First-principles data

Compound  Functional  Remark  Result
a single Re adatom on W(211)  PBEsol  the same calculation in r2SCAN+rVV10 missed its lab check on barriers  hopping diffusion barrier in the easiest direction 0.917 eV
single Mn atom adsorbed on Ta(110)  RPBE  the same calculation in r2SCAN+rVV10 missed its lab check on barriers  hopping diffusion barrier in the easiest direction 0.333 eV
a single Cu adatom on one layer of pseudomorphic Co on Cu(111)  RPBE  not checked against measurements; the added element's arrangement is assumed  hopping diffusion barrier in the easiest direction 0.050 eV
a single Si adatom on bare TiN(111), ending in Ti  r2SCAN+rVV10  this method missed its lab check on barriers; the program warned about an electronic state; the slab's magnetism may be an artefact  hopping diffusion barrier in the easiest direction 0.248 eV
single Mo adatom on Ru(0001) with 0.25 ML Zr substituted into the top layer  r2SCAN+rVV10  not checked against measurements; the added element's arrangement is assumed  hopping diffusion barrier in the easiest direction 2.128 eV
single Rh adatom on Rh(111) with 25% of the surface-layer atoms replaced by Ir  RPBE  not checked against measurements; the added element's arrangement is assumed  hopping diffusion barrier in the easiest direction 0.419 eV
a single Ru adatom on Co(0001) with Au in a quarter of its top layer  r2SCAN+rVV10  not checked against measurements; the added element's arrangement is assumed  hopping diffusion barrier in the easiest direction 0.764 eV
a single Ru adatom on Mo(110) under 1.5% of biaxial tension  r2SCAN+rVV10  not checked against measurements  hopping diffusion barrier in the easiest direction 0.712 eV
a single Al adatom on Ir(111)  PBEsol  the same calculation in r2SCAN+rVV10 missed its lab check on barriers  hopping diffusion barrier in the easiest direction 0.247 eV
a single Al adatom on Si(111), with one Cl on each top Si atom  r2SCAN+rVV10  this method missed its lab check on barriers; may depend on the cell and k-mesh  hopping diffusion barrier in the easiest direction 0.143 eV
a single H adatom on bare β-Si3N4(0001)  HSE06//r2SCAN+rVV10  the same calculation in r2SCAN+rVV10 missed its lab check on barriers; the surface is metastable, as it has a lower form  hopping diffusion barrier in the easiest direction 2.367 eV
isolated Cu adatom on the bare GaN(10-10) surface  PBEsol  the same calculation in r2SCAN+rVV10 missed its lab check on barriers  hopping diffusion barrier in the easiest direction 0.607 eV; hopping diffusion barrier in the second easiest direction 1.113 eV
adsorbed Mn monomer on graphene  PBEsol  the same calculation in r2SCAN+rVV10 missed its lab check on barriers  hopping diffusion barrier in the easiest direction 0.119 eV
isolated W adatom on the bare AlN(10-10) surface  PBEsol  the same calculation in r2SCAN+rVV10 missed its lab check on barriers; assumes that the spin changes freely along the path  hopping diffusion barrier in the easiest direction 0.689 eV; hopping diffusion barrier in the second easiest direction 2.760 eV
single Ru atom adsorbed on monolayer 1T-SnS2  rev-vdW-DF2  the same calculation in r2SCAN+rVV10 missed its lab check on barriers; assumes that the spin changes freely along the path; functionals disagree on its spin  hopping diffusion barrier in the easiest direction 2.538 eV